Calculated properties

When rhombohedral Ag2In4LaPd [R-3m] is calculated with r2SCAN meta-GGA, the N_5d(E_F) of La in states/(eV·La atom) is 0.85, the N_4f(E_F) of La in states/(eV·La atom) is 0.13, the N_4d(E_F) of Pd in states/(eV·Pd atom) is 0.20, the N_4d(E_F) of Ag in states/(eV·Ag atom) is 0.064, the N_5s(E_F) of In in states/(eV·In atom) is 0.046 and the N_5p(E_F) of In in states/(eV·In atom) is 0.44.
When trigonal CNbSnV [P-3m1] is calculated with r2SCAN meta-GGA, the E_f is -0.42 eV per atom.
When monoclinic FO4PW [C2/c] is calculated with HSE06 hybrid DFT, the largest magnitude of the magnetisation integrated over one W-centred atomic sphere is 0.94 μ_B.
When triclinic Cl6GaTl2V [P-1] is calculated with r²SCAN+U+rVV10, the formation energy relative to the convex hull is 128 meV atom⁻¹, the crystallographic density D_x is 4.64 g/cc and the SOC-corrected formation energy is -1.175 eV per atom.
We ran r2SCAN meta-GGA on hexagonal AuInY [P-62m] and found that its N_4d(E_F) of Y in states/(eV·Y atom) is 0.51, its N_5d(E_F) of Au in states/(eV·Au atom) is 0.053, its N_5s(E_F) of In in states/(eV·In atom) is 0.023 and its N_5p(E_F) of In in states/(eV·In atom) is 0.27.
We ran r²SCAN+rVV10 on trigonal GaPd2Te3 [P-3m1] and found that its CIELAB lightness L* is 86, its a* is 0.00, its b* value is 5 and its CIELAB chroma is 5.
We ran r2SCAN meta-GGA on cubic AlCuPdZr [F-43m] and found that its average Bader volume of Zr is 13.4 Å3, its average Bader volume of Pd is 22.5 Å3, its average Bader volume of Cu is 16.3 Å3 and its average Bader volume of Al is 11.0 Å3.
When TiPd8Sn2 [C2/m] is calculated with r2SCAN meta-GGA, the mean Bader charge on titanium atoms is 1.59 e, the mean Bader charge on palladium atoms is -0.40 e and the mean Bader charge on tin atoms is 0.79 e.
When monoclinic AcRbSe3Sn [P21/m] is calculated with r²SCAN+rVV10, the average Bader volume of Rb is 29.7 Å3, the average Bader volume of Ac is 26.2 Å3, the average Bader volume of Sn is 26.3 Å3 and the average Bader volume of Se is 42.2 Å3.
When trigonal AlCoFe [P3m1] is calculated with r2SCAN meta-GGA, the E_f is -0.29 eV per atom.
We ran r2SCAN meta-GGA on ZrTi2Co [P4/mmm] and found that its average Bader volume of Zr is 21.2 Å3, its average Bader volume of Ti is 13.2 Å3 and its average Bader volume of Co is 18.8 Å3.
We ran r2SCAN meta-GGA on hexagonal Al3Mg2Pd [P63/mmc] and found that its energy width ΔE of the hyperbolic window is 0.00 eV and its mean imaginary dielectric constant ε₂ due to interband transitions at wavelengths of 800 to 2500 nm is 44.